DFT results

LiCaSb (space group No. 62), (001) surface, 12.3 Å thick film
functional: DFT-PBEsol
VBM depth below vacuum: 2.81 eV

NbPtGe (space group No. 187), (11$\bar{2}$0) surface, 6.5 Å thick film
functional: hybrid DFT (HSE06)
workfunction: 4.60 eV

Ag$_2$CuAl$_4$ (space group No. 44), (010) surface, 9.6 Å thick film
functional: hybrid DFT (HSE06)
remark: doubtful: it includes the strain energy of another functional's geometry
surface energy σ: 1.00 J/m2

CaHf$_2$Ir$_2$ (space group No. 139), substitutional Zr on the Hf site (ZrHf), site fraction 1/10
functional: r²SCAN+SOC
substitution energy: 0.16 eV

FeIr$_4$Co$_3$ (space group No. 12), substitutional Ru on the Ir site (RuIr), site fraction 1/16
functional: DFT-PBEsol
remark: doubtful: it relaxed to a cell whose proportions differ from the given one's by over 8%
substitution energy: 0.25 eV

Ta$_2$WMoO$_{11}$ (space group No. 160)
functional: hybrid DFT (HSE06)
remark: doubtful: it includes the strain energy of another functional's geometry
E$_f$: -2.45 eV/atom

YHBrI (space group No. 164), two-dimensional (2D) nanosheet, 1 monolayer
functional: r²SCAN+D3(BJ)
hole effective mass m$_h$* harmonically averaged over directions: 2.418 m0

VAgAl$_2$ (space group No. 123), (110) surface, 9.7 Å thick film
functional: DFT (r2SCAN)
surface energy σ: 1.57 J/m2

K$_3$BiO$_4$ (space group No. 2), (010) surface, 12.3 Å thick film
functional: DFT (LDA)
VBM depth below vacuum: 5.13 eV

Ni5Sb2 (space group P-1), Bi substituting for Sb (10-fold site), 1 in 8
functional: hybrid DFT (HSE06)
density of electronic states g(E) within roughly 0.4 eV on either side of the Fermi level: 0.450 states/eV per atom

CaMnSb$_2$ (space group No. 129), (100) surface, 8.6 Å thick film
functional: DFT (r2SCAN)
remark: not the ground state
density of electronic states g(E) within roughly 0.2 eV on either side of the Fermi level: 0.490 states/eV per atom
spin polarization near E$_F$: 37.38 %
largest local spin magnetic moment μ$_{spin}$: 3.518 μB

Nb$_2$TiVO$_8$ (space group No. 65), (100) surface, 9.9 Å thick film
functional: r²SCAN+D3(BJ)-ATM
density of electronic states g(E) within roughly 0.2 eV on either side of the Fermi level: 0.267 states/eV per atom
spin polarization near E$_F$: 88.89 %
largest local spin magnetic moment μ$_{spin}$: 2.012 μB

Hf3VC4 (space group Pm-3m), Zr substituting for Hf, 1 in 12
functional: hybrid DFT (HSE06)
substitution energy: 0.16 eV

Pb$_3$SnS$_3$Se (space group No. 160)
functional: r²SCAN+rVV10
calculated largest energy gap near the Fermi level: 0.269 eV
calculated E$_{gap}$ (HOMO-LUMO): 0.269 eV

CaRuO$_4$ (space group No. 141), neutral H interstitial defect (H$_\text{i}$), 48-atom supercell
functional: hybrid DFT (HSE06)
calculated largest energy gap near the Fermi level: 2.063 eV
calculated E$_{gap}$ (HOMO-LUMO): 2.063 eV
total magnetization of the cell: 1 μB
largest local spin magnetic moment μ$_{spin}$: 0.927 μB

KIrS$_2$, (11$\bar{2}$0)-oriented film, thickness ≈ 11 Å, indices referred to the ordered cell, Cs substituted for the outermost K
functional: hybrid DFT (HSE06)
VBM depth below vacuum: 3.20 eV